Computed values

## a-InGaZnO4 (cooling rate 3 K/ps), O atom (bonded to 2 In, 1 Ga and 1 Zn at 1.80 to 2.47 Å), undefected host, quenched structure no. 3
r2SCAN meta-GGA results
remark: such values missed their lab check; a learned potential made the glass
oxygen-17 quadrupolar coupling C_Q: 2.14 MHz
ηQ: 0.12